Simulation summary

Pb(SeO$_3$)$_2$ [P2$_1$/c] was studied in r²SCAN, where its magnetic moment equals 0.0 μB per atom. Within r2SCAN+rVV10, Ba$_3$Au$_2$O$_6$ [C2/m] is found to have a magnetic moment of 0.0 μB per atom. Within r²SCAN, Sc$_2$Ni$_2$GeTe [R3m] is found to have a density of 6.38 g/cm^3 and a cohesive energy of the solid of 4.83 eV per atom. NaTa3O6 [Immm] was studied in r²SCAN, where its enthalpy of formation equals -2.8 eV per atom. Within r2SCANh, BaCuSc(CN$_2$)$_3$ [P6$_3$] is found to have a V/N of 14 A^3/atom. Within PBE, manganese metavanadate [C2/m] is found to have a density of 3.42 g/cm^3, a signed distance to the hull of all other phases (positive above) of 23 meV/atom and a cohesive energy of the solid of 5.90 eV per atom. BiSbTe$_3$ [R3m] was studied in r2SCAN+D4, where its density equals 6.91 g/cm^3 and its signed distance to the hull of all other phases (positive above) equals 0 meV/atom. Within PBEsol+U+V, BaOs$_2$O$_6$ [Amm2] (element: Os) is found to have an average linear-response Hubbard U of 4.84 eV, a linear-response inter-site V averaged over the ligands of 1.38 eV and a d character of the VBM (PBEsol+U+V) of 31 %. Within r2SCAN+U, CuNi$_3$O$_4$ [Pm$\bar{3}$m] is found to have a magnetic moment of 0.0 μB per atom. As measured, MoBr3 (hexagonal, P63/mcm) has a density of 4.89 g/cm³ (298 K). molybdenum tribromide [Pmmn] was studied in r2SCAN+rVV10, where its density equals 4.86 g/cm^3 and its cohesive energy of the solid equals 3.38 eV per atom. Mg$_2$Nb$_2$C [P$\bar{3}$m1] was studied in HSE06, where its theoretical E$_g$ equals 0.0 eV. Y$_2$CoAlO$_6$ [P2$_1$/m] was studied in PBE, where its modulus of rigidity (G) equals 102 GPa and its modulus of elasticity equals 261 GPa.